DFT results

Ca6PoSe5 (C2/m) by r²SCAN+rVV10 -> calculated band gap 2.15 eV